- WTcTe4 (space group P1): HSE06 hybrid DFT theoretical energy band gap 0.1 eV
- trigonal As4Ca3Cu2Zn2 (space group P-3m1): GW (G0W0 from HSE06) theoretical energy band gap 0.9 eV